DFT results

Task: estimate the BLYP result for CaIrNi (Imma).
Answer: cell volume per atom 17 Å^3/atom

Task: estimate the LDA (VWN) result for TiMoP2 (P63/mmc).
Answer: computed band gap E_g 0.0 eV

Task: estimate the HSE06 hybrid DFT result for Al8CoIrPt4 (C2/m) (ε_biax = -0.8% in the (010) plane).
Answer: near-Fermi-level density of states (DOS, window half-width ≈ 0.4 eV) 0.128 states/eV per atom, elastic strain energy 2.029 meV atom⁻¹ and average of the two in-plane principal stresses (tension taken as positive) -2.802 GPa

Q: What does r2SCAN+rVV10 give for Bi2Ge2S2Te3 (R3m) (ε_biax = -0.8% in the (0001) plane)?
A: The cell length a is 4.097 Å, the unit-cell edge length c is 52.18 Å, the theoretical density is 6.635 g/cm³, the mean nearest-neighbor separation is 2.821 Å, the d_min(S–first shell) is 2.558 Å and the distance from sulfur to the furthest atom in its first coordination sphere is 2.721 Å.

Task: estimate the r2SCAN meta-GGA result for BiO7SbTe2 (C2).
Answer: cell volume per atom 17 Å^3/atom

Task: estimate the SevenNet-l3i5 (machine-learned potential) result for Al5Ni4Pt (P4/m).
Answer: cell volume per atom 13 Å^3/atom

Q: What does DFT-LDA give for MoNi3Cu4 (P-4m2)?
A: The net spin moment is 0.0 μB per atom.

Q: What does SCAN give for HgLi8 (I4/mmm) (remark: doubtful: the k-mesh, or the interpolation on it, may be too coarse)?
A: The near-Fermi-level density of states (DOS, window half-width ≈ 0.2 eV) is 0.374 states/eV per atom.

Q: What does MVS give for OP3TaY2 (Immm)?
A: The near-Fermi-level density of states (DOS, window half-width ≈ 0.2 eV) is 0.053 states/eV per atom.

Q: What does PET-OMat-S (machine-learned potential) give for B2Co3Pt (Fmm2)?
A: The cell volume per atom is 10 Å^3/atom.

Q: What does DFT (PBEsol) give for AlO6Pb2Ta (P4/mmm)?
A: The hole effective mass m_h* harmonically averaged over directions is 0.459 m_0 and the median photon energy of the optical transitions is 5.862 eV.

Q: What does DFT (PBEsol) give for Al2Cu3Ta (P63/mmc)?
A: The near-Fermi-level density of states (DOS, window half-width ≈ 0.4 eV) is 0.350 states/eV per atom, the Hill-averaged shear modulus G_H is 65.09 GPa, the aggregate Young's modulus Y (VRH) is 171.7 GPa, the C11 is 270.4 GPa, the C12 is 131.7 GPa and the C13 is 83.51 GPa.

Task: estimate the HSE06+D3 result for C8H8I4 (P21/c).
Answer: computed direct band gap 3.636 eV and hole effective mass m_h* harmonically averaged over directions 1.323 m_0

Q: What does HSEsol give for a nanosheet of Bi4GeSe8Sn (both in-plane lattice constants changed by +1%) (remark: doubtful: the gap is so narrow that the bands may be crossed or inverted)?
A: The computed direct band gap is 0.379 eV.

Q: What does HSE06 hybrid DFT give for Ga2TeSe (Ima2) (-1.5% biaxial strain in the (001) plane)?
A: The cell volume per atom is 26 Å^3/atom.

Q: What does HSE06 hybrid DFT give for Ba2PbSrTe4 (P2/m)?
A: The heat of formation is -1.6 eV per atom.

Task: estimate the DFT (PBEsol) result for orthorhombic MgN2Si (Pna21) (at 6 GPa).
Answer: hole effective mass m_h* harmonically averaged over directions 1.397 m_0 and median photon energy of the optical transitions 8.970 eV

Task: estimate the rVV10 result for C4Se6 (P21/c) (at 2 GPa) (remark: doubtful).
Answer: effective mass of electrons 1.28 m_0

Task: estimate the r2SCAN+rVV10 result for GeIn2S4 (I-4m2).
Answer: near-Fermi-level density of states (DOS, window half-width ≈ 0.2 eV) 0.123 states/eV per atom

Q: What does DFT (PBEsol) give for AlCr4Fe2Ga (Pmmn) (ε_biax = -2% in the (010) plane)?
A: The cell volume per atom is 11 Å^3/atom.

Task: estimate the r2SCAN meta-GGA result for Hg8Mg (I4/mmm).
Answer: near-Fermi-level density of states (DOS, window half-width ≈ 0.2 eV) 0.313 states/eV per atom

Task: estimate the DFT (PBEsol) result for HfPbRh (Pnma) (remark: without LO-TO splitting).
Answer: highest Γ-point phonon frequency 182 cm-1

Q: What does PET-MAD-S 1.6 (machine-learned potential) give for BiKMg2NaSb (Aem2)?
A: The cell volume per atom is 30 Å^3/atom.

Task: estimate the LAK result for CuCd2AlTe4 (I-42m).
Answer: computed direct band gap 1.470 eV

Q: What does GW (G₀W₀@HSE06) give for BaCd4O6Sr (C2/m)?
A: The computed band gap E_g is 2.3 eV.

Q: What does DD-RSH-CAM give for Al2Rb2SSe3 (P1) (at 4 GPa)?
A: The computed direct band gap is 4.993 eV.

Q: What does BLYP give for CoNi3Se4 (P-43m) (ε_biax = -1.5% in the (110) plane)?
A: The near-Fermi-level density of states (DOS, window half-width ≈ 0.2 eV) is 0.766 states/eV per atom, the degree of spin polarisation around E_F is 32.59 % and the largest on-site spin moment is 1.001 μ_B.

Q: What does WC give for CaCl4I2RbV (C2) (in the ferromagnetic phase)?
A: The net spin moment is 0.2 μB per atom.

Task: estimate the r2SCAN meta-GGA result for AlGaInSb3 (Cm) (uniaxial strain ε = -3% along [001]).
Answer: elastic strain energy 4.611 meV atom⁻¹ and uniaxial tensile stress (negative in compression) -1.535 GPa

Q: What does HSE06 hybrid DFT give for Ge3NiPt2Zr3 (P3m1)?
A: The cell volume per atom is 19 Å^3/atom.

Q: What does DFT (PBEsol) give for CuFeTi2 (P4/mmm)?
A: The cell volume per atom is 13 Å^3/atom.

Task: estimate the SevenNet-l3i5 (machine-learned potential) result for Ru3PtNi2 (P3m1).
Answer: frequency of the lowest Γ-point optical mode (negative values denote imaginary frequencies) 44.79 cm-1